Simulation summary

According to LAK on r²SCAN geometries, an O atom (bonded to 2 In and 1 Ga; 3.50 Å from the defect) at an O vacancy holding one H (charge +1; as H on metal; the missing O was bonded to 3 In; nearest metals In at 1.9 Å, In at 2.1 Å, In at 2.1 Å, Zn at 3.2 Å and Zn at 3.4 Å) in amorphous InGaZnO4 of low density (4.75 g/cm³) (remark: such values missed their lab check; a learned potential made the glass) has a ¹⁷O quadrupolar coupling constant C_Q of 3.00 MHz.